First-principles data

barium nickel arsenide (Ba$_{2}$NiAs$_{2}$) in Ibam
functional: DFT-r2SCAN
formation energy from the elements: -0.96 eV atom⁻¹

CeNi4In in F-43m
functional: DFT-r2SCAN
formation energy from the elements: -0.34 eV atom⁻¹

silver beryllium oxide (Ag$_{2}$BeO$_{2}$) in Ibam
functional: DFT-r2SCAN
formation energy from the elements: -0.91 eV atom⁻¹

lanthanum germanide (LaGe$_{3}$) in P6$_{3}$/mmc, no spin
functional: DFT-PBE
formation energy from the elements: -0.50 eV atom⁻¹

europium rhenium osmium boride (EuRe$_{2}$Os$_{2}$B$_{4}$) in P$\bar{4}$
functional: DFT-r2SCAN
formation energy from the elements: -0.34 eV atom⁻¹

Ti-Hg compound TiHg in P4/mmm
functional: DFT-PBE
formation energy from the elements: -0.04 eV atom⁻¹

lithium lead fluoride (LiPbF$_{3}$) in Pm$\bar{3}$m
functional: DFT-r2SCAN
formation energy from the elements: -2.78 eV atom⁻¹

Na3AgO2 in R-3c
functional: r2SCAN+rVV10
formation energy from the elements: -1.07 eV atom⁻¹

Eu$_{2}$SiO$_{4}$ in Cmcm
functional: DFT-r2SCAN
formation energy from the elements: -3.17 eV atom⁻¹

La$_{3}$HfGe$_{2}$As$_{3}$ in P6$_{3}$/mcm
functional: DFT-r2SCAN
formation energy from the elements: -1.14 eV atom⁻¹

nickel chromium oxide (Ni$_{2}$Cr$_{2}$O$_{7}$) in P$\bar{3}$1m
functional: r2SCAN+rVV10
formation energy from the elements: -1.65 eV atom⁻¹

Cs-In-Sn compound Cs$_{3}$InSn$_{4}$ in Pmn2$_{1}$
functional: DFT-r2SCAN
formation energy from the elements: -0.31 eV atom⁻¹

cesium sodium manganese phosphide (CsNaMn$_{2}$P$_{2}$) in P4mm
functional: r2SCAN+rVV10
formation energy from the elements: -0.66 eV atom⁻¹

rubidium lanthanum fluoride (Rb$_{3}$LaF$_{6}$) in P$\bar{3}$m1
functional: DFT-r2SCAN
formation energy from the elements: -3.50 eV atom⁻¹

lithium manganese germanide (LiMn$_{8}$Ge$_{3}$) in Cmcm
functional: DFT-r2SCAN
formation energy from the elements: -0.12 eV atom⁻¹

AgAlBe₂Te₄ in I-4, No. 82
functional: DFT-HSE06
formation energy from the elements: -0.46 eV atom⁻¹